Simulation summary

## HfZr4C2N3 in Cm, neutral H at an interstitial site, 30-atom cell
rev-vdW-DF2 results
density of states within about 0.4 eV of the Fermi energy: 0.253 states/eV per atom

## Pt3SSe5 in P3m1
DFT (r2SCAN) results
density of states within about 0.4 eV of the Fermi energy: 0.194 states/eV per atom

## TiSeTe in P-6m2, substitutional P impurity at the Te site, 1 in 8
rev-vdW-DF2 results
density of states within about 0.4 eV of the Fermi energy: 0.703 states/eV per atom

## TaMoN2 in Pmm2, neutral O at an interstitial site, 32-atom cell
revTPSS results
density of states within about 0.4 eV of the Fermi energy: 0.389 states/eV per atom

## HfTaC2 in P4/mmm
DFT-LDA results
density of states within about 0.4 eV of the Fermi energy: 0.239 states/eV per atom

## A15 Cr3Ge, substitutional vanadium impurity at the Cr site, 8.33% V
r²SCAN+rVV10 results
density of states within about 0.4 eV of the Fermi energy: 0.683 states/eV per atom

## titanium diantimonide in I4/mcm, substitutional Mg impurity at the Ti site, 1 in 8
DFT (PBEsol) results
density of states within about 0.4 eV of the Fermi energy: 0.481 states/eV per atom

## strontium diazenide in I4/mmm, neutral N vacancy, 24-atom cell
r²SCAN+D3(BJ) results
density of states within about 0.4 eV of the Fermi energy: 0.521 states/eV per atom

## NiAsSe in P213
PBE+SOC results
density of states within about 0.4 eV of the Fermi energy: 0.503 states/eV per atom

## CoNiGe2Si2 in R3m, substitutional Pd impurity at the Co site, 1 in 4
RPBE results
density of states within about 0.4 eV of the Fermi energy: 0.338 states/eV per atom

## MgZn in Amm2
SCAN results
density of states within about 0.4 eV of the Fermi energy: 0.283 states/eV per atom

## Co in Fm-3m, neutral C interstitial, 27-atom cell
DFT (PBEsol) results
density of states within about 0.4 eV of the Fermi energy: 1.034 states/eV per atom
DOS spin polarization near EF: -61.83 %
total spin moment per cell: 41.41 μB
largest on-site spin moment: 1.705 μB

## Hf3W3Sb2 in R32, substitutional Ge impurity at the Sb site, 12.5% Ge
r²SCAN+D3(BJ) results
density of states within about 0.4 eV of the Fermi energy: 0.506 states/eV per atom

## Hf2CN in R-3m, neutral C antisite on the N site, 28-atom cell
DFT (PBE) results
density of states within about 0.4 eV of the Fermi energy: 0.212 states/eV per atom

## CoNiGeSi in Pmn21, substitutional Ga impurity at the Co site, 12.5% Ga
DFT (PBE) results
density of states within about 0.4 eV of the Fermi energy: 0.329 states/eV per atom

## FeNi4 in C2/m, substitutional Ag impurity at the Ni site, 1 in 24
DFT (PBE) results
density of states within about 0.4 eV of the Fermi energy: 1.142 states/eV per atom
DOS spin polarization near EF: -61.61 %
total spin moment per cell: 30.84 μB
largest on-site spin moment: 2.829 μB